DFT results

## Ca3Al2Si3O12 garnet
DD-r2SCANH results
bandgap difference (lowest direct − fundamental, DD-r2SCANH): 0.00 eV

## Ca2SnS4 (space group Cmmm)
DD-r2SCANH with spin-orbit coupling results
bandgap difference (lowest direct − fundamental, DD-r2SCANH): 0.00 eV

## orthorhombic perovskite SrZrO3 (space group Pnma)
DD-r2SCANH with spin-orbit coupling results
bandgap difference (lowest direct − fundamental, DD-r2SCANH): 0.03 eV

## hexagonal WS2 (space group P-6m2)
DD-r2SCANH with spin-orbit coupling results
bandgap difference (lowest direct − fundamental, DD-r2SCANH): 0.24 eV